First-principles data

compound & theory & remark & thermodynamic threshold energy at 0 K [eV] \\
\hline
gas-phase ion-pair formation e⁻ + MoCpMe → MoMe⁺ + Cp⁻ + e⁻ & CCSD(T)//ωB97X-D3(BJ) & not checked against measurements; some of this molecule's thresholds have a large triples correction & 9.02 \\